DFT results

At the TASK level, the oxygen interstitial (O_i) in the vicinity of the bixbyite In2O3(001)–amorphous Al2O3 interface (1.9 Å into the amorphous Al2O3 from interface 2, bonded to 2 Al + 1 In at charge +2, bonded to 4 Al at charge -2) (remark: one site in one model; a metastable level in HSE06; the defect moves or rebonds away from this site; its depth differs with its charge; the same calculation in HSE06 missed its lab check) shows a transition level above valence band of bixbyite In2O3 (0/-1) of 1.66 eV and a transition level above valence band of bixbyite In2O3 (-1/-2) of 1.61 eV.